HSE06 on r2SCAN geometries gives an In atom (neighbours O at 2.14, 2.19, 2.23 and 2.42 Å; nearest metal Zn at 3.07 Å; 2.22 Å from the defect) with the most spin in its sphere at an O vacancy holding one H (charge 0; as H on metal; the missing O was bonded to 3 In; nearest metals In at 2.1 Å, In at 2.2 Å, In at 2.8 Å, In at 3.5 Å and Zn at 3.6 Å) in amorphous In-Zn oxide (In:Zn = 1:5) (remark: not checked against measurements; a learned potential made the glass; it may ionize in a larger cell; this method's Ga and In couplings were 30 to 70% too small in two measured radicals; the isotropic part lacks core polarization; this form is never the stable one in HSE06) an isotropic ¹¹⁵In HFCC of 6745 MHz, a ¹¹⁵In hyperfine interaction along the principal axis of weakest coupling of 6660 MHz, a ¹¹⁵In A-tensor principal value (middle by absolute value) of 6664 MHz and a largest-magnitude eigenvalue of the In-115 hyperfine matrix of 6912 MHz.
HSE06 on r2SCAN geometries predicts that an In atom (neighbours O at 2.12, 2.13, 2.18 and 2.32 Å; nearest metal Ga at 2.97 Å; 1.69 Å from the defect) with the most spin in its sphere at an O vacancy with one H 3.1 Å away (charge 0; as H on metal; the missing O was bonded to 1 In, 1 Ga and 1 Zn; the metals nearest to the vacant site are In at 1.7 Å, Zn at 2.2 Å, Zn at 3.2 Å, In at 3.4 Å and Ga at 3.4 Å) in amorphous InGaZnO4 of low density (4.75 g/cm³) (remark: not checked against measurements; a learned potential made the glass; this method's Ga and In couplings were 30 to 70% too small in two measured radicals; the isotropic part lacks core polarization; this form is never the stable one in HSE06) has an isotropic ¹¹⁵In HFCC of 5818 MHz, a ¹¹⁵In hyperfine interaction along the principal axis of weakest coupling of 5716 MHz, a ¹¹⁵In A-tensor principal value (middle by absolute value) of 5719 MHz and a largest-magnitude eigenvalue of the In-115 hyperfine matrix of 6020 MHz.
HSE06 on r2SCAN geometries predicts that an In atom (neighbours O at 2.05, 2.10, 2.12 and 2.16 Å; nearest metal In at 3.13 Å; 2.19 Å from the defect) at an O vacancy (charge +1; the missing O was bonded to 3 In; nearest metals In at 2.2 Å, In at 2.3 Å, In at 2.8 Å, Zn at 3.6 Å and In at 3.7 Å) in amorphous In-Ga-Zn oxide (In:Ga:Zn = 10:1:1) (remark: not checked against measurements; a learned potential made the glass; it may ionize in a larger cell; this method's Ga and In couplings were 30 to 70% too small in two measured radicals; the isotropic part lacks core polarization; this form is never the stable one in HSE06) has an isotropic ¹¹⁵In HFCC of 1003 MHz, a ¹¹⁵In hyperfine interaction along the principal axis of weakest coupling of 971 MHz, a ¹¹⁵In A-tensor principal value (middle by absolute value) of 973 MHz and a largest-magnitude eigenvalue of the In-115 hyperfine matrix of 1066 MHz.
HSE06 on r2SCAN geometries gives an In atom (neighbours O at 2.09, 2.10, 2.11, 2.20 and 2.26 Å; nearest metal In at 3.24 Å; 5.76 Å from the defect) at an O vacancy holding one H (charge 0; as H on metal; the missing O was bonded to 2 Ga and 1 Zn; nearest metals Ga at 1.7 Å, Ga at 1.9 Å, Zn at 2.6 Å, Ga at 3.0 Å and Ga at 3.2 Å) in amorphous multicomponent oxide with In, Ga and Zn cations in a mole ratio of 1:2:1 (remark: not checked against measurements; a learned potential made the glass; it may ionize in a larger cell; this method's Ga and In couplings were 30 to 70% too small in two measured radicals; the isotropic part lacks core polarization; this form is never the stable one in HSE06) an isotropic ¹¹⁵In HFCC of 160 MHz, a ¹¹⁵In hyperfine interaction along the principal axis of weakest coupling of 157 MHz, a ¹¹⁵In A-tensor principal value (middle by absolute value) of 157 MHz and a largest-magnitude eigenvalue of the In-115 hyperfine matrix of 166 MHz.